Calculated properties

[PBEsol+DMFT] Ni₅SiAs (P4/mmm, no. 123): maximum PM-phase persistent d-shell moment = 0.058 Bohr magnetons, maximum short-time (τ = 0) d-shell moment = 0.997 Bohr magnetons, mass enhancement factor = 1.331